When CsCl (α, cubic) is measured, the formation enthalpy is -443 kJ/mol. With PET-OMAD-S (machine-learned potential), we obtain for β-caesium chloride an E<sub>f</sub> of -2.01 eV/atom. Calculations on HfZrS2TeSe [Pm] (2 + 2 superlattice) with PBEsol (remark: doubtful: it includes the strain energy of another functional's geometry) yield an E<sub>f</sub> of -1.39 eV/atom. Calculations on Th<sub>2</sub>Sn<sub>3</sub>Bi<sub>3</sub> [#166] (periodic 1/1 multilayer) with SCAN (remark: doubtful: it includes the strain energy of another functional's geometry) yield an E<sub>f</sub> of -0.40 eV/atom. With PET-MAD-S 1.6 (machine-learned potential), we obtain for ZnCdHg<sub>4</sub>S<sub>2</sub>Te<sub>4</sub> [#156] (periodic 2/2 multilayer) an E<sub>f</sub> of -0.32 eV/atom. Calculations on ordered PbGe<sub>0.5</sub>Sn<sub>0.5</sub> [#156] with PBEsol (remark: doubtful: it includes the strain energy of another functional's geometry) yield an E<sub>f</sub> of 0.25 eV/atom. In experiments on CdSO4 (orthorhombic, Pmn21), the formation enthalpy is -933 kJ/mol (298 K). With PBE, we obtain for anhydrous cadmium sulfate [#63] an E<sub>f</sub> of -1.37 eV/atom. Calculations on CdAlGaS<sub>4</sub> [#3] (periodic 2/2 multilayer) with SevenNet-0 (machine-learned potential) yield an E<sub>f</sub> of -0.84 eV/atom. With PBE+D3(BJ), we obtain for MoTeSe [R3m] an E<sub>f</sub> of -0.45 eV/atom.